Computed values

With HSE06, we obtain for an O atom (bonded to 1 H at 0.98 Å and 1 Si at 1.66 Å with an angle of 115°; bonded to the added H; 0.4 Å into the amorphous InGaZnO4 from the interface) at an O vacancy with added 2 H (charge +4; 0.2 Å into the amorphous SiO2 from the interface) in a stack of model 2 of an amorphous SiO$_2$ film on amorphous InGaZnO$_4$ (remark: one small model of the interface; atoms move off their sites; the passivant doesn't stay bonded at the defect) a q_O (IAO, ground state) of -0.80 e. Calculations on an O atom (bonded to 3 Al at 1.75 to 2.01 Å; 3.2 Å from the defect's centre; 3.0 Å into the amorphous Al2O3 from the interface) at an O vacancy with added S (charge +2; 5.6 Å into the amorphous Al2O3 from the interface) in a stack of bilayer of a-Al$_2$O$_3$ on top of a-InGaZnO$_4$ with HSE06 (remark: one small model of the interface; includes a wider rearrangement of the stack) yield a q_O (IAO, ground state) of -0.90 e. With HSE06, we obtain for an O atom (bonded to 2 Si at 1.62 to 1.65 Å with an angle of 140°; 4.4 Å from the defect's centre; 0.6 Å into the amorphous SiO2 from the Si/SiO2 interface at the channel's lower face) at interstitial H (charge -1; 0.6 Å into the amorphous SiO2 from the SiO2/HfO2 interface nearest the channel's lower face) in a stack of HfO$_2$/SiO$_2$/Si(110) (remark: one small model of the interface) a q_O (IAO, ground state) of -0.89 e. Calculations on an O atom (bonded to 3 Hf at 1.98 to 2.20 Å; 2.4 Å from the defect's centre; 2.6 Å into the amorphous HfO2 from the interface) at an O dangling bond (backed by three Hf) (charge -1; 1.5 Å into the amorphous HfO2 from the interface) in a stack of amorphous HfO$_2$/monolayer MoS$_2$ stack with HSE06 on HSE06+D3(BJ) geometries (remark: one small model of the interface) yield a q_O (IAO, ground state) of -0.76 e.